- a-SiO2 with a surface OH coverage of 4.1 per nm², reaction Ru(tmm)(CO)3 → Ru(tmm)(CO)2* + CO (Ru(tmm)(CO)3 = tricarbonyl(trimethylenemethane)ruthenium) at a full inhibitor layer of butanoic acid (bound by nPrCOOH + OH* → C4H7O2* + H2O; 3.4 per nm²), surface cell area 1.45 nm²: optB88-vdW//r2SCAN+rVV10 (remark: not checked against measurements; one patch of a glass that a learned potential made; the slab has a lower form) reaction energy to the adsorbed products, relative to the separated reactants 0.88 eV
- amorphous indium gallium zinc oxide with an atomic ratio of In:Ga:Zn = 4:2:3, O atom (bonded to 2 In and 2 Zn; 3.78 Å from the defect) at interstitial H (charge -1; as a hydroxyl; nearest metals Zn at 2.3 Å, Ga at 2.3 Å, Zn at 2.6 Å, Zn at 2.7 Å and In at 2.7 Å): r2SCAN (remark: such values missed their lab check; a learned potential made the glass; metals trap two of the electrons, and in HSE06 such forms are almost never as stable as charge +1) ¹⁷O quadrupolar coupling constant C_Q 1.38 MHz, electric-field-gradient (EFG) asymmetry η 0.65